Computed values

When Co (Im-3m) is measured, the saturation moment per atom is 1.41 μB (bcc). At the PBE level, bcc cobalt shows a total magnetic moment per atom of 1.81 μB/atom. At the PBEsol level, MnCoNi6 (C2/m) (+0.5% biaxial strain in the (001) plane) shows a total magnetic moment per atom of 1.09 μB/atom. According to PBE+U, orthorhombic SnNiKO$_4$ (Pnma) has a total magnetic moment per atom of 0.00 μB/atom. According to PBEsol, NaEuCd2 (P4/mmm) (on the lattice of NaEuTl2) has a total magnetic moment per atom of 1.81 μB/atom.